First-principles data

Crystal  Case  Functional  Remark  Result
amorphous Ga-Zn-O with Ga:Zn = 2:1  Zn atom (bonded to 4 O; 3.94 Å from the defect) at an O vacancy (charge +2; the missing O was bonded to 2 Ga and 1 Zn; nearest metals Zn at 1.9 Å, Ga at 2.5 Å, Ga at 2.8 Å, Ga at 2.8 Å and Ga at 3.2 Å)  HSE06 on r2SCAN geometries  such values missed their lab check; a learned potential made the glass  zinc-67 quadrupolar coupling C_Q 50.9 MHz
amorphous indium gallium zinc oxide with an atomic ratio of In:Ga:Zn = 3:1:2  Zn atom (bonded to 4 O; 3.01 Å from the defect) at two interstitial H from a split H2 (charge 0; as one H on metal and a hydroxyl; the metals nearest to either H are Zn at 1.6 Å, Zn at 1.9 Å, Ga at 2.3 Å, Zn at 2.5 Å and In at 2.7 Å)  HSE06 on r2SCAN geometries  such values missed their lab check; a learned potential made the glass; includes a lasting rearrangement of the glass  zinc-67 quadrupolar coupling C_Q -25.4 MHz
amorphous In-Zn-O with In:Zn = 1:2  Zn atom (bonded to 4 O; 3.68 Å from the defect) at an O vacancy holding two H (charge 0; as two H on metals; the missing O was bonded to 2 In and 1 Zn; nearest metals Zn at 1.8 Å, In at 1.9 Å, In at 2.4 Å, In at 3.1 Å and Zn at 3.6 Å)  HSE06 on r2SCAN geometries  such values missed their lab check; a learned potential made the glass  zinc-67 quadrupolar coupling C_Q 19.4 MHz
amorphous In-Zn-O with In:Zn = 1:3  Zn atom (bonded to 4 O at 1.96 to 2.09 Å), defect-free, melt-quenched sample 5  HSE06 on r2SCAN geometries  such values missed their lab check; a learned potential made the glass  zinc-67 quadrupolar coupling C_Q 18.9 MHz
amorphous InGaZnO4 cooled from the melt at 3 K/ps  Zn atom (with a share of the trapped electrons; neighbours O at 1.98, 2.06 and 2.13 Å; nearest metal Ga at 2.44 Å; 1.72 Å from the defect) at an O vacancy holding one H (charge -1; as H on metal; the missing O was bonded to 2 Ga and 2 Zn; nearest metals Ga at 1.6 Å, Zn at 1.7 Å, Zn at 2.0 Å, Ga at 2.5 Å and Zn at 3.4 Å)  HSE06 on r2SCAN geometries  such values missed their lab check; a learned potential made the glass; it may ionize in a larger cell; metals trap two of the electrons, and in HSE06 such forms are almost never as stable as charge +1  zinc-67 quadrupolar coupling C_Q 21.0 MHz; EFG asymmetry parameter η 0.12
amorphous In-Zn-O with In:Zn = 1:5  Zn atom (bonded to 4 O; to 5 O without the defect; 2.95 Å from the defect) at an O vacancy holding one H (charge -1; as H on metal; the missing O was bonded to 2 In and 1 Zn; nearest metals In at 1.7 Å, Zn at 1.8 Å, In at 2.6 Å, Zn at 2.8 Å and In at 3.0 Å)  LAK on r2SCAN geometries  such values missed their lab check; a learned potential made the glass; it may ionize in a larger cell; metals trap two of the electrons, and in HSE06 such forms are almost never as stable as charge +1  zinc-67 quadrupolar coupling C_Q 18.4 MHz
amorphous indium gallium zinc oxide with an atomic ratio of In:Ga:Zn = 1:3:6  Zn atom (bonded to 4 O; 3.67 Å from the defect) (the lower in coupling of 2 such) at interstitial H (charge -1; as H on metal; nearest metals Zn at 1.7 Å, Zn at 1.9 Å, Zn at 2.0 Å, Zn at 3.1 Å and Zn at 3.4 Å)  LAK on r2SCAN geometries  such values missed their lab check; a learned potential made the glass; usually not the lowest form at this charge; includes a lasting rearrangement of the glass  zinc-67 quadrupolar coupling C_Q 13.9 MHz
amorphous Ga-Zn-O with Ga:Zn = 1:1  Zn atom (bonded to 4 O at 1.87 to 2.03 Å), defect-free, melt-quenched sample 6  r2SCAN meta-GGA  such values missed their lab check; a learned potential made the glass  zinc-67 quadrupolar coupling C_Q -22.8 MHz; EFG asymmetry parameter η 0.55
amorphous indium gallium zinc oxide with an atomic ratio of In:Ga:Zn = 2:1:3  Zn atom (bonded to 4 O; 3.78 Å from the defect) at an O vacancy (charge +2; the missing O was bonded to 1 In, 1 Ga and 2 Zn; nearest metals Zn at 2.1 Å, Zn at 2.3 Å, In at 2.4 Å, Ga at 2.4 Å and Zn at 3.3 Å)  HSE06 on r2SCAN geometries  such values missed their lab check; a learned potential made the glass  zinc-67 quadrupolar coupling C_Q 24.3 MHz
amorphous Ga-Zn oxide (Ga:Zn = 1:2)  Zn atom (neighbours O at 1.89, 1.92, 1.98 and 2.06 Å; nearest metal Zn at 3.00 Å; 2.43 Å from the defect) at interstitial H (charge +1; as a hydroxyl; nearest metals Ga at 2.3 Å, Zn at 2.4 Å, Ga at 2.4 Å, Ga at 2.6 Å and Zn at 2.7 Å)  r2SCAN meta-GGA  such values missed their lab check; a learned potential made the glass  zinc-67 quadrupolar coupling C_Q 21.4 MHz; EFG asymmetry parameter η 0.79
amorphous Ga-Zn-O with Ga:Zn = 1:5  Zn atom (bonded to 5 O; to 4 O without the defect; 3.35 Å from the defect) at an O vacancy (charge +2; the missing O was bonded to 4 Zn; nearest metals Zn at 1.6 Å, Zn at 1.9 Å, Zn at 2.2 Å, Zn at 2.5 Å and Zn at 3.1 Å)  LAK on r2SCAN geometries  such values missed their lab check; a learned potential made the glass; includes a lasting rearrangement of the glass; the sign means little, as η is near 1  zinc-67 quadrupolar coupling C_Q 20.4 MHz
amorphous In-Ga-Zn oxide (In:Ga:Zn = 1:3:2)  Zn atom (bonded to 4 O; 3.45 Å from the defect) at interstitial H (charge +1; as a hydroxyl; nearest metals Zn at 2.4 Å, In at 2.5 Å, Zn at 2.6 Å, Ga at 2.8 Å and Zn at 3.5 Å)  LAK on r2SCAN geometries  such values missed their lab check; a learned potential made the glass  zinc-67 quadrupolar coupling C_Q 13.1 MHz
amorphous Ga-Zn-O with Ga:Zn = 5:1  Zn atom (neighbours O at 1.87, 1.98, 2.00 and 2.47 Å; nearest metal Zn at 2.87 Å; 3.32 Å from the defect) at an O vacancy (charge +2; the missing O was bonded to 3 Ga; nearest metals Ga at 2.3 Å, Ga at 2.3 Å, Ga at 2.9 Å, Ga at 3.0 Å and Zn at 3.3 Å)  r2SCAN meta-GGA  such values missed their lab check; a learned potential made the glass; includes a lasting rearrangement of the glass  zinc-67 quadrupolar coupling C_Q 41.9 MHz; EFG asymmetry parameter η 0.63
amorphous indium gallium zinc oxide with an atomic ratio of In:Ga:Zn = 2:3:1  Zn atom (bonded to 4 O; 3.92 Å from the defect) at an O vacancy (charge 0; the missing O was bonded to 2 In, 1 Ga and 1 Zn; nearest metals Zn at 1.4 Å, In at 1.8 Å, In at 2.3 Å, Ga at 2.7 Å and Ga at 3.8 Å)  r2SCAN meta-GGA  such values missed their lab check; a learned potential made the glass  zinc-67 quadrupolar coupling C_Q 15.1 MHz; EFG asymmetry parameter η 0.79
amorphous indium gallium zinc oxide with an atomic ratio of In:Ga:Zn = 5:1:6  Zn atom (bonded to 4 O; 2.07 Å from the defect) at an O vacancy (charge +2; the missing O was bonded to 4 Zn; nearest metals Zn at 2.0 Å, Zn at 2.1 Å, Zn at 2.1 Å, Zn at 2.3 Å and Ga at 3.3 Å)  HSE06 on r2SCAN geometries  such values missed their lab check; a learned potential made the glass  zinc-67 quadrupolar coupling C_Q 30.1 MHz
amorphous In-Zn-O with In:Zn = 2:1  Zn atom (bonded to 4 O; 3.51 Å from the defect) at an O vacancy holding one H (charge -1; as H on metal; the missing O was bonded to 2 In and 2 Zn; nearest metals Zn at 1.8 Å, In at 1.8 Å, Zn at 2.3 Å, In at 2.3 Å and Zn at 3.3 Å)  LAK on r2SCAN geometries  such values missed their lab check; a learned potential made the glass; the structure isn't a minimum in HSE06; it may ionize in a larger cell; metals trap two of the electrons, and in HSE06 such forms are almost never as stable as charge +1  zinc-67 quadrupolar coupling C_Q 39.1 MHz
amorphous indium gallium zinc oxide with an atomic ratio of In:Ga:Zn = 1:1:2  Zn atom (bonded to 4 O; 2.80 Å from the defect) at interstitial H (charge +1; as a hydroxyl; nearest metals Zn at 2.4 Å, Zn at 2.4 Å, Zn at 2.5 Å, In at 2.7 Å and Zn at 2.8 Å)  HSE06 on r2SCAN geometries  such values missed their lab check; a learned potential made the glass; includes a lasting rearrangement of the glass; the sign means little, as η is near 1  zinc-67 quadrupolar coupling C_Q -16.3 MHz
amorphous indium gallium zinc oxide with an atomic ratio of In:Ga:Zn = 1:4:1  Zn atom (bonded to 4 O; 2.70 Å from the defect) at interstitial H (charge -1; as a hydroxyl; nearest metals Ga at 2.5 Å, Zn at 2.7 Å, In at 2.7 Å, Ga at 3.0 Å and In at 3.0 Å)  LAK on r2SCAN geometries  such values missed their lab check; a learned potential made the glass; it may ionize in a larger cell; metals trap two of the electrons, and in HSE06 such forms are almost never as stable as charge +1; includes a lasting rearrangement of the glass  zinc-67 quadrupolar coupling C_Q 35.0 MHz
amorphous indium gallium zinc oxide with an atomic ratio of In:Ga:Zn = 1:2:1  Zn atom (bonded to 4 O; 3.73 Å from the defect) at an O vacancy (charge 0; the missing O was bonded to 1 In and 2 Ga; nearest metals Ga at 1.5 Å, Ga at 1.8 Å, In at 2.9 Å, In at 2.9 Å and Zn at 3.2 Å)  LAK on r2SCAN geometries  such values missed their lab check; a learned potential made the glass  zinc-67 quadrupolar coupling C_Q 26.0 MHz
amorphous In-Zn-O with In:Zn = 1:1  Zn atom (bonded to 3 O and 1 H; to 4 O without the defect; 1.71 Å from the defect) at an O vacancy holding one H (charge +1; as H on metal; the missing O was bonded to 1 In and 2 Zn; nearest metals Zn at 1.8 Å, Zn at 1.9 Å, In at 2.4 Å, In at 3.4 Å and Zn at 3.5 Å)  r2SCAN meta-GGA  such values missed their lab check; a learned potential made the glass  zinc-67 quadrupolar coupling C_Q -16.5 MHz; EFG asymmetry parameter η 0.21